DFT results

1. Ga$_{2}$BiSbO$_{8}$ [#65]: revPBE0 computed direct band gap 2.374 eV
2. β-LiAl [Fd-3m], +1.5% biaxial strain in the (110) plane: DFT (PBEsol) dimensionless electron–phonon coupling λ$_{el}$-ph 0.291, average distance an electron travels between collisions at room temperature 11.59 nm
3. Pb$_{6}$CdSTe$_{6}$ [#160], under biaxial strain of +0.75% in the (0001) plane: GFN1-xTB (tight binding) strain energy 0.708 meV atom⁻¹, half-trace of the in-plane stress tensor (compression negative) 0.513 GPa
4. PtAu2Zn [P4mm]: DFT-LDA computed E$_{gap}$ 0.00 eV